DFT results

Crystal & Symmetry & Case & Functional & Result \\
\hline
AgGa3As2Te2 (001) surface & P-4m2, tetragonal & - & r2SCAN+rVV10 & electron affinity (semilocal DFT) 4.02 eV; ionization energy (IE) calculated with a semilocal XC functional 4.34 eV \\
Bi7AlSi8O28 & C2, monoclinic & - & r2SCANh & theoretical bandgap energy 3.6 eV \\
CaHf4N6 (130) surface & Cmcm, orthorhombic & - & DFT-r2SCAN & E_surf 1.6 J/m² \\
TlSc4Se3 & Cmmm & - & DFT-r2SCAN & heat of formation -1.4 eV atom⁻¹ \\
HfCl & R-3m, rhombohedral & - & r2SCAN+D4 & compression modulus 41 GPa \\
cementite-type Pd3P (010) surface & - & - & DFT-r2SCAN & work function Φ 4.5 eV \\
MgZn4O5 & Cmc2_1, orthorhombic & neutral v_O, O-rich regime & DFT-r2SCAN & E_form 4.1 eV \\
ScIn3S6 & R3 & - & DD-RSH-CAM with spin-orbit coupling & theoretical bandgap energy 2.6 eV \\
Sc4Ni3Ru & P4/mmm & (110) surface, no spin & DFT-r2SCAN & E_surf 1.7 J/m² \\
CuHg2AlTe4 & I-4, tetragonal & neutral v_Cu, Cu-rich regime & r2SCAN+rVV10 & E_form 0.2 eV \\
Mg3HfRh4 & P4/mmm, tetragonal & - & DFT-r2SCAN & modulus of rigidity 75 GPa; E-modulus 192 GPa \\
In2WO6 & P212121 & - & DFT-r2SCAN & net spin moment 0.0 Bohr magnetons per atom \\
In2Ge2O7 & Fd-3m & - & DFT-r2SCAN & optical dielectric constant calculated with r2SCAN 4.29 \\
zabuyelite (Li2CO3) & - & - & the study of doping limits (r2SCAN, against HSE06's band edges) & E_C − E_F at the n-type doping limit 1.73 eV; Fermi-level limit for hole doping, measured upward from the top of the valence band 1.12 eV \\
K4MgBr6 & R-3c & (10-11) surface & r2SCAN+rVV10 & E_surf 0.3 J/m² \\
In2BiP & I-42d & - & HSE06 with spin-orbit coupling & HSE06 direct–fundamental gap difference including SOC 0.04 eV; HSE06 band gap reduction due to spin-orbit coupling -0.06 eV \\